DFT results

Compound & Space group & Case & Functional & Remark & Enthalpy of formation [eV atom⁻¹] \\
\hline
rhombohedral ordered Sn0.5Si1.5O3 & R3, #146 & R3 order with 50% unlike pairs & MACE-MPA-0 (machine-learned potential) & doubtful: it includes the strain energy of another functional's geometry & -2.0 \\
monoclinic AgCdY & C2/m, #12 & - & PET-OMAD-S (machine-learned potential) & - & -0.3 \\
cubic FeHfZn4 & F-43m, #216 & - & r2SCAN meta-GGA & - & 0.0 \\
trigonal C4Nb2SiTa & P3m1, #156 & P3m1 order with 30% unlike pairs & SevenNet-l3i5 (machine-learned potential) & - & 0.0 \\